| crystal | symmetry | case | functional | remark | result | expt. |
|---|---|---|---|---|---|---|
| monoclinic In₂SeTe | Cm, no. 8 | nanosheet, N = 2 layers | PBE+D3(BJ) | - | cleavage energy 0.32 J/m² | - |
| A7 Sb | - | - | PBE+SOC | doubtful | density of states within about 0.4 eV of the Fermi level 0.164 states/eV per atom | - |
| trigonal Mg₂STe | P3m1, no. 156 | (112̄0) surface plane, 10.7 Å thick layer | DFT (PBEsol) | - | electron affinity 3.29 eV | - |
| CuAu-ordered AsGa₂Sb | - | aluminum-on-gallium substitution, 1/16 substitution | MACE-MPA-0 (machine-learned potential) | - | substitution energy -0.15 eV | - |
| TiAu4 | I4/m | (110) surface, 13.6 Å film | DFT (PBE) | doubtful: it includes the strain energy of another functional's geometry | surface energy 0.98 J/m² | - |
| A15 Nb₃Si | Pm3̄n, no. 223 | - | DFT (PBEsol) | - | lattice constant a 5.057 Å; density 7.878 g/cm³; mean distance to the nearest neighbour 2.603 Å; mean distance from Si to its 12 nearest neighbours 2.827 Å | a = 5.12 Å (A15, metastable, made by explosive compression); Nb3Si (hexagonal): density = 7.8 g/cm³ |
| fluorite-type CoSi₂ | Fm3̄m, no. 225 | (111) surface plane, 12.3 Å thick layer | DFT (LDA) | - | work function 5.19 eV | CoSi2 (Fm-3m): work function = 4.4 eV |
| orthorhombic MoO₄Pt | Cmmm, no. 65 | - | DFT (PBEsol) | - | lattice constant a 6.535 Å; lattice constant b 6.723 Å; lattice constant c 3.012 Å | - |
| monoclinic NdO₈Ta₂Y | P2, no. 3 | - | DFT (PBEsol) | - | mean distance from Nd to its 8 nearest neighbours 2.418 Å; mean distance from Y to its 8 nearest neighbours 2.373 Å | - |
| w-BN | P63mc | (11-20) surface, 8.9 Å film | HSE06@PBE | - | electron affinity 2.23 eV | BN (cubic, F-43m): electron affinity = -0.3 eV |
| Zr2TiGeO8 | Pmmm | La substituting for Zr (site 1 of 2), 16.7% La | DFT (PBE) | - | lattice constant a 3.180 Å; lattice constant b 6.663 Å; lattice constant c 6.820 Å; mean distance from the doped site to its 6 nearest neighbours 2.324 Å; change in volume per atom 3.076 % | - |
| tetragonal Al₂Cd | I4/mmm, no. 139 | (100) surface plane, 6.1 Å thick layer | DFT (PBE) | - | mean distance to the nearest neighbour 2.854 Å; distance between the film's outermost nuclei 4.478 Å; shortest distance between two atoms 2.782 Å | - |